W4TiC5 [#187] by hybrid DFT (HSE06) -> density of states within about 0.2 eV of the Fermi level 0.207 states/eV per atom, spin polarisation near the Fermi level 32.68 %, largest spin moment on one atom 0.380 μB
Ba2CdSeO6 [Fm-3m] by DFT (r2SCAN) (remark: doubtful) -> hole mass (harmonic mean over directions) 1.508 m_e